Relaxed structures from a DFT study of Mg on Ge's site in GeO2 (P3121)

They can include metastable forms, forms that only their symmetry keeps from distorting, and reference structures, such as a clean host or a free molecule. Many lattices were held, and may come from another functional. Learned potentials proposed many of the starting structures, and made any amorphous part.

A supercell with the defect (41 Ge, 1 Mg and 84 O atoms, charge +1, net moment 3 μB), relaxed in HSE06:
126
Lattice="-2.4936 4.3191 -11.3491 12.4682 -4.3191 0 -9.9746 -8.6383 0" pbc="T T T"
Mg 1.482 -6.114 -11.338
Ge -6.01 -1.956 -11.325
Ge 1.369 2.381 -11.344
O 8.199 -0.415 -10.859
O -9.245 -4.72 -10.828
O -4.217 -4.731 -10.839
O -6.696 -0.435 -10.85
O 3.242 -0.419 -10.826
O -1.751 -0.336 -10.824
O 0.799 -4.424 -10.586
O 1.164 -7.394 -9.975
O -3.757 -7.325 -9.972
O 3.712 -3.061 -10.011
O -6.21 -3.018 -9.966
O -1.413 -2.942 -9.996
O -3.783 1.326 -9.96
O 1.245 1.328 -9.96
Ge -5.196 -4.335 -9.453
Ge 4.769 -4.334 -9.484
Ge 2.261 0.018 -9.456
Ge 7.23 -0.005 -9.472
Ge -10.264 -4.378 -9.45
Ge -2.753 0.031 -9.438
Ge -0.425 -4.142 -9.266
O 3.719 -5.66 -9.03
O -6.227 -5.628 -8.932
O -1.313 -5.566 -8.895
O -3.778 -1.285 -8.946
O 1.228 -1.281 -8.925
O 6.204 -1.302 -8.94
O -1.255 2.923 -8.929
O -1.72 -8.226 -8.123
O -9.275 -3.911 -8.087
O -4.195 -3.908 -8.092
O 5.721 -3.916 -8.092
O 3.254 0.409 -8.078
O 0.682 -3.815 -7.984
O -1.759 0.378 -8.048
Ge -6.099 -6.693 -7.558
Ge -1.123 -6.702 -7.564
Ge 3.84 -6.691 -7.61
Ge -3.621 -2.352 -7.577
Ge 6.355 -2.377 -7.578
Ge 1.377 -2.278 -7.509
Ge -1.126 1.908 -7.519
O 0.532 -6.893 -7.079
O -6.981 -2.579 -7.099
O -1.967 -2.583 -7.069
O 7.997 -2.614 -7.066
O -4.461 -6.936 -7.027
O 3.009 -2.59 -7.032
O 0.512 1.689 -6.985
O 0.502 -10.36 -6.173
O -1.952 -6.08 -6.168
O -6.957 -6.024 -6.197
O 3.007 -6.012 -6.237
O -4.486 -1.715 -6.206
O 5.52 -1.731 -6.191
O 0.507 -1.628 -6.153
Ge -3.601 -6.274 -5.666
Ge 1.38 -6.271 -5.681
Ge 6.33 -6.255 -5.715
Ge 3.884 -1.95 -5.664
Ge 8.827 -1.956 -5.681
Ge -1.14 -1.921 -5.674
Ge -8.585 -6.264 -5.644
O -1.77 -9.05 -5.181
O -4.168 -4.699 -5.194
O 0.767 -4.735 -5.152
O 5.718 -4.727 -5.166
O -1.8 -0.4 -5.165
O 3.252 -0.41 -5.165
O 3.285 -9.041 -5.111
O -6.268 -3.024 -4.353
O -3.755 -7.314 -4.265
O 1.247 -7.349 -4.314
O -1.259 -3.003 -4.316
O 3.726 -3.004 -4.287
O 8.66 -3.01 -4.302
O -8.683 -7.301 -4.241
Ge -5.179 -4.268 -3.85
Ge -2.718 -8.635 -3.781
Ge 2.261 -8.647 -3.758
Ge -0.235 -4.305 -3.793
Ge 4.745 -4.316 -3.78
Ge 9.67 -4.326 -3.792
Ge 2.282 -0.009 -3.777
O -6.152 -5.647 -3.37
O 1.264 -9.98 -3.258
O -1.27 -5.603 -3.279
O 3.714 -5.623 -3.266
O 8.669 -5.65 -3.28
O 1.246 -1.282 -3.233
O 6.215 -1.278 -3.246
O -6.627 -8.251 -2.436
O -1.684 -8.225 -2.437
O -4.254 -3.908 -2.423
O 0.75 -3.897 -2.413
O 5.74 -3.903 -2.41
O 10.655 -3.94 -2.409
O 3.208 -8.224 -2.34
Ge -5.847 -6.759 -2.086
Ge 1.353 -11.067 -1.895
Ge -1.091 -6.678 -1.923
Ge 3.837 -6.66 -1.877
Ge -3.625 -2.373 -1.893
Ge 1.365 -2.366 -1.872
Ge 6.356 -2.364 -1.887
O 3 -11.313 -1.36
O -4.307 -7.008 -1.369
O 0.559 -6.873 -1.411
O 5.474 -6.931 -1.365
O -1.987 -2.621 -1.376
O 3.005 -2.608 -1.355
O 7.999 -2.601 -1.376
O -6.701 -5.841 -0.764
O 0.534 -10.366 -0.52
O -4.472 -10.345 -0.516
O -1.891 -6.028 -0.512
O 3.001 -6.01 -0.487
O 7.989 -6.048 -0.519
O 0.501 -1.714 -0.509
Ge -1.115 -10.593 -0.006
Ge 6.348 -6.273 -0.005
Ge 1.339 -6.185 -0.018
Ge -1.142 -1.954 -0.004

A supercell with the defect (41 Ge, 1 Mg and 84 O atoms, charge +1, net moment 1 μB), relaxed in HSE06:
126
Lattice="-2.4936 4.3191 -11.3491 12.4682 -4.3191 0 -9.9746 -8.6383 0" pbc="T T T"
Ge -6.007 -1.957 -11.322
Ge 1.369 2.382 -11.342
O 8.196 -0.415 -10.86
O -9.245 -4.718 -10.83
O -4.217 -4.733 -10.838
O -6.693 -0.435 -10.848
O 3.243 -0.419 -10.823
O -1.751 -0.334 -10.822
O 0.795 -4.425 -10.59
O 1.166 -7.387 -9.983
O -3.758 -7.326 -9.969
O 3.713 -3.062 -10.01
O -6.21 -3.018 -9.964
O -1.414 -2.942 -9.995
O -3.784 1.328 -9.959
O 1.243 1.329 -9.959
Ge -10.268 -4.372 -9.455
Ge -5.196 -4.337 -9.452
Ge 4.77 -4.335 -9.483
Ge 2.26 0.019 -9.453
Ge 7.23 -0.007 -9.471
Ge -2.753 0.033 -9.435
Ge -0.427 -4.143 -9.265
O 3.72 -5.66 -9.028
O -6.226 -5.629 -8.93
O -1.313 -5.567 -8.893
O -3.778 -1.283 -8.944
O 1.227 -1.28 -8.925
O 6.203 -1.304 -8.939
O -1.258 2.928 -8.931
O -1.717 -8.229 -8.123
O -9.279 -3.91 -8.089
O -4.195 -3.908 -8.092
O 5.723 -3.918 -8.091
O 3.252 0.411 -8.075
O 0.681 -3.814 -7.984
O -1.757 0.382 -8.047
Ge -6.098 -6.692 -7.555
Ge -1.121 -6.705 -7.564
Ge 3.838 -6.692 -7.61
Ge -3.622 -2.352 -7.576
Ge 6.356 -2.379 -7.576
Ge 1.376 -2.277 -7.508
Ge -1.125 1.914 -7.521
O 0.535 -6.895 -7.078
O -6.983 -2.583 -7.098
O -1.967 -2.583 -7.068
O 7.998 -2.614 -7.066
O -4.461 -6.937 -7.024
O 3.008 -2.59 -7.031
O 0.513 1.695 -6.986
O 0.504 -10.358 -6.173
O -1.948 -6.085 -6.167
O -6.956 -6.02 -6.196
O 3.007 -6.014 -6.235
O -4.488 -1.718 -6.205
O 5.521 -1.735 -6.189
O 0.507 -1.627 -6.152
Ge -3.597 -6.276 -5.665
Ge 1.379 -6.272 -5.679
Ge 6.328 -6.259 -5.713
Ge 3.884 -1.952 -5.662
Ge 8.829 -1.957 -5.681
Ge -1.141 -1.921 -5.674
Ge -8.584 -6.261 -5.643
O -1.769 -9.051 -5.179
O -4.16 -4.699 -5.195
O 0.767 -4.736 -5.15
O 5.717 -4.732 -5.163
O -1.803 -0.402 -5.166
O 3.256 -0.41 -5.164
O 3.283 -9.041 -5.107
O -6.269 -3.031 -4.354
O 1.243 -7.35 -4.311
O -3.75 -7.315 -4.264
O -1.259 -3.002 -4.315
O 3.727 -3.006 -4.286
O 8.658 -3.012 -4.302
O -8.68 -7.3 -4.242
Ge -5.174 -4.271 -3.852
Ge -2.715 -8.637 -3.778
Ge 2.256 -8.649 -3.754
Ge -0.235 -4.304 -3.792
Ge 4.744 -4.318 -3.778
Ge 9.665 -4.33 -3.794
Ge 2.284 -0.008 -3.776
O -6.141 -5.655 -3.377
O 1.26 -9.982 -3.256
O 8.665 -5.654 -3.28
O -1.271 -5.601 -3.276
O 3.712 -5.624 -3.263
O 1.248 -1.28 -3.233
O 6.217 -1.279 -3.242
O -6.625 -8.251 -2.434
O -1.679 -8.227 -2.436
O -4.255 -3.911 -2.421
O 0.749 -3.895 -2.412
O 5.739 -3.905 -2.408
O 10.65 -3.945 -2.41
O 3.204 -8.224 -2.335
Ge -5.838 -6.762 -2.088
Ge 1.348 -11.073 -1.895
Ge -1.089 -6.678 -1.922
Ge 3.835 -6.66 -1.873
Ge -3.627 -2.375 -1.892
Ge 1.366 -2.364 -1.872
Ge 6.356 -2.366 -1.884
O 2.999 -11.319 -1.367
O -4.299 -7.011 -1.368
O 0.562 -6.868 -1.411
O 5.472 -6.933 -1.361
O -1.99 -2.622 -1.375
O 3.005 -2.607 -1.354
O 7.999 -2.604 -1.373
O -6.693 -5.843 -0.765
O 0.534 -10.371 -0.519
O -4.472 -10.347 -0.513
O -1.887 -6.029 -0.508
O 3.002 -6.009 -0.483
O 7.987 -6.048 -0.519
O 0.499 -1.711 -0.51
Ge -1.116 -10.596 -0.003
Mg 3.976 -10.43 -0.001
Ge 6.347 -6.273 -0.002
Ge 1.339 -6.182 -0.015
Ge -1.143 -1.954 -0.004
